First-principles data

At the DFT (PBEsol) level, K2TaNbO6 [Imm2, No. 44] (remark: doubtful: the cell and its end members may not have kept one structure) shows a KNbO3–KTaO3 mixing energy (Amm2 endmembers as reference) of 2.307 meV per atom.